Computed values

## CaAg2Se4 (I41/a, No. 88)
PBEsol results
remark: without LO-TO splitting
top zone-centre optical mode: 248 cm-1

## NiAl2 (Fm-3m, No. 225)
rSCAN results
formation energy: -0.47 eV/atom